compound & system & method & remark & energy of the transition state relative to the neutral passivated site alone and a hole at the valence edge of 4H-SiC [eV] \\
\hline
a C dangling bond (backed by three Si) near the interface of SiO2 on the polar faces of 4H-SiC & 0.8 Å into the 4H-SiC from interface 2, the C face, (000-1), of 4H-SiC against SiO2, total charge +1, reaction: C-H → bare C + H on a nearby anion & HISS & one path at one site in one model; the same calculation in HSE06 missed its lab check & 2.23 \\